First-principles data

Formula & Symmetry & Method & Remark & Highest Γ-point phonon frequency [cm-1] \\
\hline
Ti₂AuCu & P4mm & PET-OMAD-S (machine-learned potential) & without LO-TO splitting & 294 \\